DFT results

When orthorhombic TiSiO4 (Cmmm) (uniaxial [001] strain of +1.5%) is calculated with DFT-PBEsol, the lattice parameter along the a axis is 6.199 angstrom, the unit-cell parameter b is 6.277 angstrom, the c is 2.827 angstrom, the crystal density is 4.225 g/cc, the mean nearest-neighbour (NN) spacing is 1.827 angstrom and the min. O–1NN distance is 1.798 angstrom.
When tetragonal CuS (P4_2/mmc) (under an applied pressure of 10 GPa) is calculated with DFT-PBE, the lattice parameter along the a axis is 3.309 angstrom, the c is 5.998 angstrom, the crystal density is 4.835 g/cc, the mean nearest-neighbour (NN) spacing is 2.233 angstrom, the min. Cu–1NN distance is 2.233 angstrom and the maximum first-shell bond length around copper is 2.233 angstrom. As measured, CuS (hexagonal, P63/mmc) at ambient pressure has a density of 4.6 g/cm³ (298 K).
When a two-dimensional crystal of HfZrO4 (+1% in-plane uniaxial strain perpendicular to the shortest lattice vector) is calculated with DFT-PBEsol, the lattice parameter along the a axis is 3.221 angstrom, the unit-cell parameter b is 5.649 angstrom, the mean nearest-neighbour (NN) spacing is 2.093 angstrom, the thickness excluding van der Waals radii is 1.909 angstrom, the min. O–1NN distance is 2.090 angstrom and the maximum first-shell bond length around oxygen is 2.122 angstrom.
We ran DFT-PBEsol on cubic GeSn5N8 (F-43m) and found that its lattice parameter along the a axis is 8.917 angstrom, its crystal density is 7.292 g/cc and its mean nearest-neighbour (NN) spacing is 2.055 angstrom.